{"formula": "Bi2ZnTiO6 (bismuth zinc titanium oxide)", "sg": "P4mm", "xc": "r²SCAN", "ab-plane hole mass [m0]": 0.65, "hole effective mass along c [m0]": 10}
{"formula": "In2(CN2)3", "sg": "R-3c", "xc": "r²SCAN", "ab-plane hole mass [m0]": 3.3, "hole effective mass along c [m0]": 2.2}
{"formula": "zavaritskite (BiOF)", "sg": "P4/nmm", "xc": "r²SCAN", "ab-plane hole mass [m0]": 5.6, "hole effective mass along c [m0]": 1.2}
{"formula": "KCoTiS3", "sg": "P21/m", "xc": "r²SCAN", "hole eff. mass (b direction) [m0]": 2.0, "effective mass of holes in the [101] direction [m0]": 4.2}